Simulation summary

Formula  Space group  System  expt.  Functional  Remark  net magnetization [Bohr magnetons per atom]
tetragonal Co₄Fe₃Ge  P4/mmm  at p = 8 GPa  -  LDA (VWN)  -  1.74
hexagonal TiSTe  P-6m2  at the lattice parameters of MoSTe  -  r²SCAN+rVV10  doubtful  0.18
rhombohedral VMgI₄  R-3m  +3.6% strain along the [11-20] axis, no transverse cell relaxation  -  r²SCAN+rVV10  -  0.50
CaRhPtO6  P312  -  -  r²SCAN+rVV10  -  0.33
tetragonal NiRh₂LiC  P4/mmm  at the lattice parameters of MgRh₂NiC  -  DFT (LDA)  -  0.00
monoclinic Zr₂MoSe₃Te₃  Cm  -  -  BEEF-vdW  not the ground state  0.24
orthorhombic CuPt₂Ni  Pmmm  -  -  hybrid DFT (HSE06)  -  0.40
Mn3Al  Fm-3m  -  -  DFT (r2SCAN)  not the ground state; doubtful  1.56
hexagonal Pd₅Mn  P-62m  applied [1-100]–[11-20] shear of +2.25%  -  DFT (PBEsol)  not the ground state  0.83
orthorhombic CoVTa₂  Immm  -  -  hybrid DFT (HSE06)  -  0.91
tetragonal CoNi₂Cu  P4/mmm  -  -  DFT (r2SCAN)  -  0.82
monoclinic CrRbTeS  Cm  -  -  WC  -  0.75
monoclinic V₄Ni₅ZnO₁₆  C2/m  -  -  LDA+U  -  0.38
rhombohedral Fe₂O₃  R-3c  -  saturation moment per atom 0.002 μB (α (hematite), in a saturating field, along perpendicular to [111], weak ferromagnetic moment of canted antiferromagnet)  BLYP  -  0.40
D03 GaFe₃  -  -  -  DFT (LDA)  -  1.48
tetragonal RuCs₂Br₂Cl₄  I4/mmm  -  -  HSE12s  -  0.22